DFT results

Compound	Space group	Method	Result
VSn3Br8	R-3m	DFT-HSE06	theoretical energy band gap of an isolated layer 2.72 eV
KH7C3O3	C2/m	r2SCAN+rVV10	theoretical energy band gap of an isolated layer 4.41 eV; theoretical minimum direct band gap of the monolayer 4.89 eV
IrRuBa2Ge2	P-4m2	r2SCAN+rVV10	theoretical energy band gap of an isolated layer 0.00 eV
MgGeS3	P2_1/c	DFT-HSE06	theoretical energy band gap of an isolated layer 3.89 eV
uranyl metaborate	C2/c	DFT-HSE06	theoretical energy band gap of an isolated layer 4.97 eV
C14H16CuN2O6	P2_1/c	DFT-HSE06	theoretical energy band gap of an isolated layer 4.17 eV
Sc2S2IBr	Pmm2	r2SCAN+rVV10	theoretical energy band gap of an isolated layer 2.15 eV; theoretical minimum direct band gap of the monolayer 2.21 eV; theoretical SOC-included band gap E_g of the monolayer 2.06 eV
MgBi2F12	P-1	DFT-HSE06	theoretical energy band gap of an isolated layer 4.94 eV
InTeF	P2_1/m	DFT-HSE06	theoretical energy band gap of an isolated layer 2.29 eV
Hf2TeS6	C2/m	r2SCAN+rVV10	theoretical energy band gap of an isolated layer 1.67 eV; theoretical minimum direct band gap of the monolayer 1.69 eV; theoretical SOC-included band gap E_g of the monolayer 1.67 eV
TiSeS	P21/m	r2SCAN+rVV10	theoretical energy band gap of an isolated layer 0.00 eV
tellurium	R-3m	DFT-HSE06	theoretical energy band gap of an isolated layer 1.04 eV